1. 2H delafossite copper aluminum oxide, substitutional Pd on the Cu site (Pd_{Cu}), 1-in-8 replacement: HLE17 total magnetic moment per cell 1.044 μ_B, largest local magnetic moment (spin contribution) 0.502 μ_B
2. Ti3Co (space group Cmcm), neutral Ti vacancy (14-fold site), 24-atom cell, Co-rich: GAM (remark: doubtful: it includes the strain energy of another functional's geometry) defect formation energy 3.48 eV
3. Ag3CuIn8 (space group P422), neutral Ag vacancy (V_{Ag}) (site 3 of 3), 24-atom supercell, elemental reference states: N12 (remark: doubtful: it includes the strain energy of another functional's geometry) defect formation energy 0.65 eV
4. ordered CsI1.5Br0.5 (space group Cm): CAM-B3LYP K0 6 GPa
5. In3Ga2Sn2 (space group C2/m): DFT-PBEsol formation energy per atom 0.01 eV per atom
6. ordered MnAs0.5Sb0.5 (space group P-6m2), substitutional Bi on the Sb site (Bi_{Sb}), x_Bi = 25%: DFT-PBEsol lattice constant a 3.738 Å, cell parameter along the c axis 5.657 Å, average nearest-neighbor distance at the 6-coordinate dopant site 2.754 Å, relative variation of the volume per atom 1.765 %
7. ordered TiSi0.5Ge1.5 (space group Pm): DFT (LDA) (remark: doubtful: the average over energy may be far from the value at the Fermi level itself, and can even change the other way) electronic density of states near the Fermi level (within about 0.4 eV) 0.364 states/eV per atom
8. SrHfB2C2 (space group P-3m1): PET-MAD-S 1.6 (machine-learned potential) Voigt–Reuss–Hill shear modulus 170.0 GPa, Hill-averaged Young's modulus 395.6 GPa, c11 482.8 GPa, c12 44.33 GPa, c13 105.4 GPa, c33 305.6 GPa
9. Rb5CuBiSb (space group R3m): AM05 formation energy per atom -0.33 eV per atom
10. ordered In0.25Ga0.75P (space group Pm-3m): DFT (r2SCAN) volume per atom 17.9 Å3/atom
11. Pt6TeSe5 (space group R32): mBEEF volume per atom 18.9 Å3/atom
12. KCuS (space group Cmcm): hybrid DFT (HSE06) volume per atom 21.9 Å3/atom